Si9C8N (R3m), far pair; DFT (LDA); lattice constant a 9.147 Å; lattice constant c 14.98 Å; shortest distance between the two N atoms 5.000 Å
W2S3Se (P3m1); PBE+D3(BJ); lattice constant a 3.183 Å; lattice constant c 12.29 Å
defect chalcopyrite mercury gallium selenide, Cd incorporated on the Ga sublattice (site 2 of 2), 1 in 10; DFT-PBEsol; lattice constant a 5.701 Å; lattice constant c 10.97 Å; mean distance from the doped site to its 4 nearest neighbours 2.629 Å; change in volume per atom -0.089 %
PtNiSiGe (P21); DFT (LDA); lattice constant a 5.387 Å; lattice constant b 5.822 Å; lattice constant c 7.038 Å; density 10.67 g/cm³; mean distance to the nearest neighbour 2.349 Å; β of the conventional cell 90.06 °
Al2B3N4P (Imm2), Si incorporated on the B sublattice (site 1 of 3), 16.7% Si; DFT-PBE; lattice constant a 2.977 Å; lattice constant b 2.974 Å; lattice constant c 20.98 Å; mean distance from the doped site to its 4 nearest neighbours 1.827 Å; change in volume per atom 4.225 %
Cd3Hg2Te5 (Cm), In incorporated on the Cd sublattice (site 3 of 3), 1 in 9; DFT-PBE; lattice constant a 8.192 Å; lattice constant b 4.727 Å; lattice constant c 19.26 Å; mean distance from the doped site to its 4 nearest neighbours 2.924 Å; change in volume per atom 1.007 %
SnSi3Ge4 (Pmm2), As incorporated on the Ge sublattice (next to 2 Si and 2 Sn), 25% As; DFT (r2SCAN); lattice constant a 3.975 Å; lattice constant b 8.281 Å; lattice constant c 5.631 Å; mean distance from the doped site to its 4 nearest neighbours 2.572 Å; change in volume per atom 1.052 %
Ga3AlN2As2 (P3m1), Mg incorporated on the Al sublattice, 1 in 4; DFT-PBE; lattice constant a 3.596 Å; lattice constant c 12.31 Å; mean distance from the doped site to its nearest neighbour 2.000 Å; change in volume per atom -0.147 %
yttrium dialuminide (YAl2) (Fd-3m), Zr incorporated on the Y sublattice, 1 in 8; DFT (r2SCAN); lattice constant a 7.808 Å; mean distance from the doped site to its 16 nearest neighbours 3.244 Å; change in volume per atom -1.757 %
InGa5As6 (Cm); DFT-PBEsol; lattice constant a 7.046 Å; lattice constant b 12.21 Å; lattice constant c 7.046 Å; density 5.306 g/cm³; mean distance to the nearest neighbour 2.472 Å; β of the conventional cell 109.5 °
HfN (P63/mmc); DFT-PBEsol; lattice constant a 3.120 Å; lattice constant c 5.379 Å; density 14.10 g/cm³; mean distance to the nearest neighbour 2.248 Å; shortest distance between two atoms 2.248 Å; vs experimental value: HfN (Fm-3m): density = 13840 kg/m³
MnFe3CoNi11 (P4/mmm); DFT-PBEsol; lattice constant a 3.481 Å; lattice constant c 14.05 Å
Ag3Ge (P-6m2); DFT (LDA); lattice constant a 2.860 Å; lattice constant c 9.216 Å; density 10.08 g/cm³; mean distance to the nearest neighbour 2.833 Å; shortest distance between two atoms 2.832 Å
MoSSe (P-6m2), Sc incorporated on the Mo sublattice (next to 6 S), 1 in 8; r2SCAN+D3(BJ); lattice constant a 3.298 Å; lattice constant c 12.44 Å; mean distance from the doped site to its 6 nearest neighbours 2.512 Å; change in volume per atom 2.220 %
zinc blende indium(III) phosphide; DFT-PBE; lattice constant a 5.958 Å; vs experimental value: a = 5.87 Å (cubic, single crystal)
LuYTa2O8 (C2); DFT (r2SCAN); lattice constant a 6.953 Å; lattice constant b 10.90 Å; lattice constant c 5.042 Å; β of the conventional cell 130.8 °
TaPtS3Te, sheet; DFT-PBEsol; lattice constant a 3.428 Å; lattice constant b 5.985 Å; mean distance to the nearest neighbour 2.449 Å; height between the outermost atoms 3.317 Å; mean distance from Te to its 3 nearest neighbours 2.770 Å
low cristobalite (silicon dioxide), Ga incorporated on the Si sublattice, 25% Ga; DFT-PBE; lattice constant a 5.223 Å; lattice constant c 7.158 Å; mean distance from the doped site to its 4 nearest neighbours 1.840 Å; change in volume per atom 5.905 %
MgCdTe2 (P-4m2); DFT-PBEsol; lattice constant a 4.580 Å; lattice constant c 6.442 Å
SnSiSSe3, isolated sheet; DFT-PBEsol; lattice constant a 3.591 Å; lattice constant b 6.253 Å; mean distance to the nearest neighbour 2.447 Å; height between the outermost atoms 3.013 Å; mean distance from Se to its 3 nearest neighbours 2.574 Å
Cu2NiSnSe4 (I-4), Ga substituting for Sn, 1 in 4; DFT-PBEsol; lattice constant a 5.507 Å; lattice constant c 11.15 Å; mean distance from the doped site to its 4 nearest neighbours 2.444 Å; change in volume per atom -1.567 %
Mo2SSe3 (P3m1); PBE+D3(BJ); lattice constant a 3.242 Å; lattice constant c 12.54 Å
SnGeSeTe (Pm); rev-vdW-DF2; lattice constant a 4.601 Å; lattice constant b 4.171 Å; lattice constant c 11.61 Å; density 5.933 g/cm³; mean distance to the nearest neighbour 2.734 Å; β of the conventional cell 90.57 °
AlBN2 (P3m1); DFT-PBE; lattice constant a 2.870 Å; lattice constant c 4.682 Å